Simulation summary

| Formula | Space group | Case | Method | Remark | Result |
|---|---|---|---|---|---|
| rhombohedral TaZrCN | R3m, no. 160 | lattice parameters set to TaNbCN values | PBEsol | - | resistivity–mean free path product in the basal plane 7.858 10⁻¹⁶ Ω m²; ρ_0 × λ (∥ c) 11.95 10⁻¹⁶ Ω m² |
| hcp Tl | - | pressure: 1.5 GPa | LDA | - | resistivity–mean free path product in the basal plane 12.87 10⁻¹⁶ Ω m²; ρ_0 × λ (∥ c) 8.754 10⁻¹⁶ Ω m² |
| W2Nb | I4/mmm | - | PBEsol | - | resistivity–mean free path product in the basal plane 8.710 10⁻¹⁶ Ω m²; ρ_0 × λ (∥ c) 10.32 10⁻¹⁶ Ω m² |
| rhombohedral MoCl | R-3m, no. 166 | - | PBE+D3(BJ) | - | resistivity–mean free path product in the basal plane 9.837 10⁻¹⁶ Ω m²; ρ_0 × λ (∥ c) 69.93 10⁻¹⁶ Ω m² |
| tetragonal TiAgGa2 | P4/mmm, no. 123 | - | PBEsol | - | resistivity–mean free path product in the basal plane 17.32 10⁻¹⁶ Ω m²; ρ_0 × λ (∥ c) 9.784 10⁻¹⁶ Ω m² |
| D022 TiAl3 | I4/mmm, no. 139 | - | PBEsol | - | resistivity–mean free path product in the basal plane 14.07 10⁻¹⁶ Ω m²; ρ_0 × λ (∥ c) 15.14 10⁻¹⁶ Ω m² |
| In | I4/mmm | at 4 GPa | PBE | - | resistivity–mean free path product in the basal plane 6.541 10⁻¹⁶ Ω m²; ρ_0 × λ (∥ c) 7.480 10⁻¹⁶ Ω m² |
| 1T-TiTe2 | - | - | PBE+D3(BJ) | - | resistivity–mean free path product in the basal plane 16.06 10⁻¹⁶ Ω m²; ρ_0 × λ (∥ c) 47.46 10⁻¹⁶ Ω m²; Poisson's ratio (Voigt–Reuss–Hill average) 0.230; isotropic aggregate V_P 3.437 km/s; transverse acoustic velocity v_T in polycrystalline form 2.036 km/s; elastic Debye temperature θ_D 229.2 K |
| trigonal BiCuCoSn | P3m1, no. 156 | lattice parameters set to AuCuCoSn values | PBEsol | - | resistivity–mean free path product in the basal plane 8.412 10⁻¹⁶ Ω m²; ρ_0 × λ (∥ c) 21.34 10⁻¹⁶ Ω m² |
| tetragonal ordered Nb0.5Ta0.5Co | P4/mmm, no. 123 | - | PBE | - | resistivity–mean free path product in the basal plane 12.11 10⁻¹⁶ Ω m² |
| rhombohedral TiNbSi2 | R-3m, no. 166 | - | PBEsol | - | resistivity–mean free path product in the basal plane 12.45 10⁻¹⁶ Ω m²; ρ_0 × λ (∥ c) 18.14 10⁻¹⁶ Ω m² |
| rhombohedral WNbC | R3m, no. 160 | lattice parameters set to WMoC values | PBEsol | - | resistivity–mean free path product in the basal plane 7.146 10⁻¹⁶ Ω m²; ρ_0 × λ (∥ c) 7.354 10⁻¹⁶ Ω m² |
| hexagonal MoNi2Cu | P-6m2, no. 187 | - | PBE | - | resistivity–mean free path product in the basal plane 6.878 10⁻¹⁶ Ω m²; ρ_0 × λ (∥ c) 13.32 10⁻¹⁶ Ω m² |
| AgCuSnBi | P3m1 | - | PBE | - | resistivity–mean free path product in the basal plane 10.31 10⁻¹⁶ Ω m²; ρ_0 × λ (∥ c) 18.28 10⁻¹⁶ Ω m² |
| rhombohedral TiTaC2 | R-3m, no. 166 | - | PBEsol | - | resistivity–mean free path product in the basal plane 9.532 10⁻¹⁶ Ω m²; ρ_0 × λ (∥ c) 9.084 10⁻¹⁶ Ω m² |
| hexagonal LaCu2 | P6/mmm, no. 191 | pressure: 6 GPa | PBEsol | - | resistivity–mean free path product in the basal plane 9.291 10⁻¹⁶ Ω m²; ρ_0 × λ (∥ c) 14.15 10⁻¹⁶ Ω m² |
| hexagonal close-packed Na | - | - | PBEsol | - | resistivity–mean free path product in the basal plane 13.93 10⁻¹⁶ Ω m²; ρ_0 × λ (∥ c) 13.90 10⁻¹⁶ Ω m²; E − E_bcc -1.71 meV per atom |
| hexagonal Lu | P6_3/mmc, no. 194 | - | PBEsol | - | resistivity–mean free path product in the basal plane 13.36 10⁻¹⁶ Ω m²; ρ_0 × λ (∥ c) 5.861 10⁻¹⁶ Ω m² |
| hexagonal ZrN | P6_3/mmc, no. 194 | lattice parameters set to NbN values | PBE | - | resistivity–mean free path product in the basal plane 17.30 10⁻¹⁶ Ω m²; ρ_0 × λ (∥ c) 5.247 10⁻¹⁶ Ω m² |
| MnFe | P4/mmm | - | PBEsol | doubtful | resistivity–mean free path product in the basal plane 4.185 10⁻¹⁶ Ω m²; ρ_0 × λ (∥ c) 4.524 10⁻¹⁶ Ω m² |
| tetragonal NbIr | P4/mmm, no. 123 | - | PBEsol | - | resistivity–mean free path product in the basal plane 5.580 10⁻¹⁶ Ω m²; ρ_0 × λ (∥ c) 6.054 10⁻¹⁶ Ω m² |
| tetragonal TiWRuAg | P4mm, no. 99 | - | PBE | - | resistivity–mean free path product in the basal plane 11.64 10⁻¹⁶ Ω m²; ρ_0 × λ (∥ c) 43.23 10⁻¹⁶ Ω m² |
| tetragonal W2Ta | I4/mmm, no. 139 | - | PBEsol | - | resistivity–mean free path product in the basal plane 9.200 10⁻¹⁶ Ω m²; ρ_0 × λ (∥ c) 10.77 10⁻¹⁶ Ω m² |
| SbAl | I41/amd | - | PBE | - | resistivity–mean free path product in the basal plane 7.374 10⁻¹⁶ Ω m²; ρ_0 × λ (∥ c) 10.60 10⁻¹⁶ Ω m² |
| trigonal Nb2CO | P3m1, no. 156 | lattice parameters set to Nb2CN values | PBE | - | resistivity–mean free path product in the basal plane 26.50 10⁻¹⁶ Ω m²; ρ_0 × λ (∥ c) 28.07 10⁻¹⁶ Ω m² |
| rhombohedral HfSiCN | R3m, no. 160 | - | PBEsol | - | resistivity–mean free path product in the basal plane 11.20 10⁻¹⁶ Ω m²; ρ_0 × λ (∥ c) 11.28 10⁻¹⁶ Ω m² |
| trigonal NbWCN | P3m1, no. 156 | - | PBE | - | resistivity–mean free path product in the basal plane 20.92 10⁻¹⁶ Ω m²; ρ_0 × λ (∥ c) 22.05 10⁻¹⁶ Ω m² |
| RuRh2Ni | P3m1 | on the lattice of RuCo2Ni | PBEsol | - | resistivity–mean free path product in the basal plane 4.520 10⁻¹⁶ Ω m²; ρ_0 × λ (∥ c) 5.112 10⁻¹⁶ Ω m² |
| Fe2PtNi | I4/mmm | - | PBEsol | - | resistivity–mean free path product in the basal plane 7.715 10⁻¹⁶ Ω m²; ρ_0 × λ (∥ c) 8.624 10⁻¹⁶ Ω m² |
| WP | P-6m2 | - | r²SCAN | - | resistivity–mean free path product in the basal plane 12.28 10⁻¹⁶ Ω m²; ρ_0 × λ (∥ c) 8.328 10⁻¹⁶ Ω m² |
| rhombohedral NbSe2 | R3m, no. 160 | lattice parameters set to NbS2 values | PBE+D3(BJ) | - | resistivity–mean free path product in the basal plane 10.73 10⁻¹⁶ Ω m²; ρ_0 × λ (∥ c) 110.6 10⁻¹⁶ Ω m² |
| Pd2CoNi | P-6m2 | on the lattice of Fe2CoNi | PBEsol | - | resistivity–mean free path product in the basal plane 4.688 10⁻¹⁶ Ω m²; ρ_0 × λ (∥ c) 6.055 10⁻¹⁶ Ω m² |